Computed values

Task: estimate the r2SCAN meta-GGA result for MgNi6Ge6 in No. 191.
Answer: net magnetization 0.00 μB per atom

Q: What does r2SCAN+rVV10 give for MnZn2P2 in No. 43?
A: The net magnetization is 0.00 μB per atom.